Calculated properties

According to HSE, ScZrRhCu [#216] (+2.25% biaxial strain in the (001) plane, other dimensions held) has a min. optical phonon freq. at Γ (imag. as negative) of 48.85 cm⁻¹.

At the PET-MAD-S 1.6 (machine-learned potential) level, Pd2CuAl4 [P4/mmm] shows a formation energy of -0.59 eV atom⁻¹.

According to DD-RSH-CAM, CdI2-type vanadium(II) iodide (+3% uniaxial strain along [1-100]) has a largest on-site spin moment of 2.857 μB.

According to GGA-PBEsol, BeZn4S3Te2 [#160] (+2% biaxial strain in the (10-10) plane, other dimensions held) has a min. optical phonon freq. at Γ (imag. as negative) of 35.19 cm⁻¹.

According to HISS+SOC, Sc4As3S [#65] has a calculated E_gap of 0.00 eV.

According to r²SCAN, CaZnGa2 [#166] has a (ρλ)_ab of 14.02 10⁻¹⁶ Ω m² and a ρ_0λ along c of 17.73 10⁻¹⁶ Ω m².

According to r²SCAN+SOC, Si3MoRu2 [#123] has a calculated E_gap of 0.00 eV.

At the TASK level, Ga2BAlN3Sb [#6] (on the lattice of Ga2BAlN3As) shows a DOS within ~0.2 eV of E_F of 0.035 states/eV per atom.

According to r²SCAN, NiAu4In [#123] has a density ρ of 15.63 g cm⁻³, an average distance from each atom to its closest neighbor of 2.772 angstrom, a lattice constant a of 3.110 angstrom, a unit-cell parameter c of 10.55 angstrom and an average of the 12 shortest interatomic distances from the In site of 2.994 angstrom.

According to r²SCAN+D3(BJ)-ATM, Mg2GeSiN4 [#82] (remark: without LO-TO splitting) has a top zone-centre optical mode of 833 cm⁻¹.

At the rVV10 level, AlBiSe [#11] (+1.2% uniaxial strain along [010]) shows a min. optical phonon freq. at Γ (imag. as negative) of 45.36 cm⁻¹.

According to GGA-PBEsol, Ga4AlP2As3 [#160] has a m_h* (harmonic average over directions) of 0.146 m0, a Hill-averaged shear modulus G_H of 45.74 GPa, a VRH Young's modulus of 114.3 GPa, a C11 of 145.3 GPa and a C12 of 45.80 GPa.